First-principles data

We ran r2SCAN+rVV10 on GePdS$_{3}$ in C2/m and found that its heat of formation is -0.43 eV per atom.
When n-type carriers in AlCuSe$_{4}$Sn in I$\bar{4}$ is calculated with r2SCAN with spin–orbit coupling (remark: The undoped crystal's own electrons and holes change the coefficient by 10 μV/K or more up to 10¹⁸ per cm³ at 900 K, and the second set's often at heavier doping and lower temperature too. Those values hang on the gap, and on giving electrons and holes the same relaxation time. r2SCAN usually makes a gap too narrow. HSE06 gives these bands a gap of 1.52 eV), the thermopower at room temperature for a doping level of 1e+18 cm⁻³ is -285 μV/K, the thermopower at room temperature for a doping level of 1e+19 cm⁻³ is -122 μV/K, the thermopower at room temperature for a doping level of 1e+20 cm⁻³ is -87 μV/K and the thermopower at room temperature for a doping level of 1e+21 cm⁻³ is -38 μV/K.
When NTiZr in Pmmn is calculated with DFT-r2SCAN, the 1D u$_{rms}$(Zr) at 0 K is 0.036 Å, the 1D u$_{rms}$(Ti) at 0 K is 0.038 Å and the 1D u$_{rms}$(N) at 0 K is 0.051 Å.
We ran r2SCAN with spin–orbit coupling on electrons in BiSbTe3 in P21/m (remark: The undoped crystal's own electrons and holes change the coefficient by 10 μV/K or more up to 10¹⁸ per cm³ at 300 K, up to 10¹⁹ at 600 K and up to 10²⁰ at 900 K, and the second set's often at heavier doping and lower temperature too. Those values hang on the gap, and on giving electrons and holes the same relaxation time. r2SCAN usually makes a gap too narrow. HSE06 gives these bands a gap of 0.33 eV) and found that its thermopower at 900 K for a doping level of 1e+18 cm⁻³ is -24 μV/K, its thermopower at 900 K for a doping level of 1e+19 cm⁻³ is -41 μV/K, its thermopower at 900 K for a doping level of 1e+20 cm⁻³ is -135 μV/K and its thermopower at 900 K for a doping level of 1e+21 cm⁻³ is -60 μV/K.
When AsPRu in P2/m (T = 300 K) is calculated with DFT-r2SCAN, the frequency at 50% cumulative lattice thermal conductivity for 100 nm grains is 139 cm^-1 and the frequency at 90% cumulative lattice thermal conductivity for 100 nm grains is 252 cm^-1.
When BaFe$_{4}$LuO$_{7}$ in P2$_{1}$ is calculated with r2SCAN+U and HSE06, the elastic constant C$_{11}$ is 158 GPa, the elastic constant C$_{12}$ is 110 GPa, the elastic constant C$_{13}$ is 78.0 GPa, the elastic constant C$_{22}$ is 183 GPa, the elastic constant C$_{23}$ is 105 GPa and the elastic constant C$_{33}$ is 172 GPa.
We ran HSE06 with spin–orbit coupling on n-type carriers in CdCu$_{2}$Se$_{2}$SiTe$_{2}$ in Fmm2 and found that its maximum PF/τ at room temperature is 3.4 ×10¹⁰ W/(m K² s), its maximum PF/τ at 600 K is 9.8 ×10¹⁰ W/(m K² s) and its maximum PF/τ at 900 K is 18 ×10¹⁰ W/(m K² s).
We ran DFT-r2SCAN on AlMo$_{2}$NaO$_{8}$ in C2/c and found that its wavenumber of the most intense infrared band is 895 cm^-1, its intensity of the strongest infrared line is 1595 km/mol, its combined IR intensity of all vibrational modes is 9154 km/mol and its highest polar LO phonon frequency is 1012 cm^-1.
We ran DFT-r2SCAN on Co$_{5}$PtS$_{8}$ in F$\bar{4}$3m and found that its vibrational free energy F$_{vib}$ at T = 50 K is 48 meV/atom, its vibrational free energy F$_{vib}$ at T = 100 K is 46 meV/atom, its vibrational free energy F$_{vib}$ at T = 200 K is 35 meV/atom, its vibrational free energy F$_{vib}$ at T = 298 K is 15 meV/atom, its vibrational free energy F$_{vib}$ at T = 600 K is -87 meV/atom and its vibrational free energy F$_{vib}$ at T = 1000 K is -280 meV/atom.
When Al$_{3}$As$_{4}$In in P$\bar{4}$3m (T = 300 K) is calculated with DFT-r2SCAN, the κ$_{ph}$ is 31 W/m-K, the lattice thermal conductivity without isotope scattering is 31 W/m-K, the κ$_{ph}$ with boundary scattering for 100 nm grains is 11 W/m-K, the lattice contribution to the thermal diffusivity is 20 mm²/s, the constant-volume volumetric heat capacity ρc_v is 1.55 MJ/(m³ K) and the heat-capacity-weighted anharmonic phonon linewidth as a percentage of frequency is 0.37.
When Ge3AsP2 in C2/m is calculated with r2SCAN+rVV10, the gravimetric heat capacity at constant volume (298 K) is 0.378 J/g·K.
We ran r2SCAN+U on GdMoO$_{6}$Sr$_{2}$ in P2$_{1}$/c and found that its vibrational free energy F$_{vib}$ at T = 50 K is 54 meV/atom, its vibrational free energy F$_{vib}$ at T = 100 K is 51 meV/atom, its vibrational free energy F$_{vib}$ at T = 200 K is 39 meV/atom, its vibrational free energy F$_{vib}$ at T = 298 K is 18 meV/atom, its vibrational free energy F$_{vib}$ at T = 600 K is -85 meV/atom and its vibrational free energy F$_{vib}$ at T = 1000 K is -278 meV/atom.